compound  space group  case  functional  remark  γ_surf [J/m^2]
Rh4Cu  I4/m  (110) surface, 8.4 Å film  MACE-MPA-0 (machine-learned potential)  -  2.56
Al4 Cu1 Ir2  R-3m, rhombohedral  (10-11) face, 10.8 Å film  r2SCAN  -  2.14
Cu1 Hf5 Rh4  P4/mmm, tetragonal  (110) face, 6.9 Å film  r2SCAN  -  1.68
Nb1 Pd1 Si1  Pnma, orthorhombic  (010) face, 7.5 Å film  PET-OMAD-S (machine-learned potential)  -  2.46
Ge1 Pt1 Sn1  F-43m, cubic  (110) face, 11.0 Å film  r2SCAN+SOC  -  0.70
Cd1 Ge1 Li2  Fm-3m, cubic  (110) face, 4.5 Å film  PET-MAD-S 1.6 (machine-learned potential)  -  0.52
Al5 Co1 Ir4  P4/mmm, tetragonal  (110) face, 4.2 Å film  PBEsol  -  2.43
La2Pt2In  P4/mbm  (100) surface, 11.8 Å film  HSE06  doubtful: it includes the strain energy of another functional's geometry  1.22
C1 Hf4 N3  P-3m1, trigonal  (10-10) face, 10.9 Å film  r2SCAN+D3(BJ)-ATM  -  2.67
Ca8 Rh1  Fm-3m, cubic  (111) face, 12.7 Å film  HISS  doubtful: it includes the strain energy of another functional's geometry  0.40
Y4AgZn  P4/mmm  (101) surface, 10.2 Å film  HSE06  doubtful: it includes the strain energy of another functional's geometry  1.31
Ca1 Cu1 Y2  P4/mmm, tetragonal  (110) face, 9.9 Å film  r2SCAN  -  0.81
Al1 Co1 Hf1  P-62m, hexagonal  (10-10) face, 17.7 Å film  r2SCAN+rVV10  -  2.66
Bi1 La1 O3  P2_1/c, monoclinic  (010) face, 6.3 Å film  PBEsol  -  0.40
arsenopyrite-type FeAsSe  -  (010) face, 11.6 Å film  LDA  doubtful: it includes the strain energy of another functional's geometry  1.44
ordered Cs0.2Rb0.8Br  I4/mmm, tetragonal  (100) face, 9.8 Å film  HSE06  -  0.18
LaYSbO2  I4mm  (100) surface, 3.9 Å film  HSE12  doubtful: it includes the strain energy of another functional's geometry  0.80
Ba1 Nb2 O8 Sn1  C2/m, monoclinic  (110) face, 10.0 Å film  MACE-MPA-0 (machine-learned potential)  -  0.66
Ga1 N1 Sr1  P4/nmm, tetragonal  (100) face, 5.7 Å film  PBEsol  -  1.09
ordered Rb0.5K0.5PtO2  Amm2, orthorhombic  (010) face, 9.5 Å film  LDA  doubtful: it includes the strain energy of another functional's geometry  0.32
Cu1 Ir4 Ru1 W2  P3m1, trigonal  (11-20) face, 4.1 Å film  r2SCAN  -  3.05
Hg2 I4 Rb2 Sn1  I4/mmm, tetragonal  (101) face, 6.3 Å film  HSE06  -  0.07
ScHfAu4  C2/m  (010) surface, 5.3 Å film  PBEsol  -  1.98
In2 La2 Pd1  C2/m, monoclinic  (110) face, 11.2 Å film  optPBE-vdW  doubtful: it includes the strain energy of another functional's geometry  0.95